Au5Ca (F-43m), -3% biaxial strain in the (111) plane by RPBE => density of electronic states g(E) within roughly 0.2 eV on either side of the Fermi level 0.340 states/eV per atom
Pb3Ag (Pm-3m) by DFT-PBEsol => density of electronic states g(E) within roughly 0.2 eV on either side of the Fermi level 0.582 states/eV per atom